Simulation summary

[DD-r²SCANH] GaAl4N5 in I4/m, +1% uniaxial strain along [001]: computed E_gap = 5.4 eV
[r²SCAN] Rb2MnGeS4 in I-42m, same cell size and shape as Rb2MnSnS4: computed E_gap = 2.1 eV
[GGA-PBEsol] ScZrGe4 in F-43m: computed E_gap = 0.0 eV
[HSE] Ta2NbCN2 in Pm: computed E_gap = 0.0 eV
[r²SCAN] YV2Al4 in I4/mmm: computed E_gap = 0.0 eV
[GW (G₀W₀@HSE06)] MgSnBr6 in R-3, +3% (0001) biaxial strain, out-of-plane dimension fixed: computed E_gap = 3.2 eV
[r²SCAN+SOC] In3Sn2 in P-3m1: computed E_gap = 0.0 eV
[rVV10] GaCl2Br in C2/m, 3 GPa: computed E_gap = 3.1 eV
[vdW-DF-cx] Sn4Se3S3 in P2/m: computed E_gap = 0.0 eV
[HSE] BaSrPdGa in R3m, 6 GPa: computed E_gap = 0.0 eV
[GGA-PBEsol] Cs4SeS5 in Cm: computed E_gap = 1.2 eV
[BEEF-vdW] Rb4ClBr3 in Pm-3m, +2.4% uniaxial strain along [110]: computed E_gap = 4.3 eV
[HSE] Mg2Pb2SnS5 in R3m, 4 GPa: computed E_gap = 0.5 eV
[ωB97X] Ba2Y2O5 in C2/m: computed E_gap = 9.2 eV
[r²SCANh] HgZn5S6 in C222: computed E_gap = 2.6 eV
[HSE] In6ZnGeN8 in P-42m: computed E_gap = 0.7 eV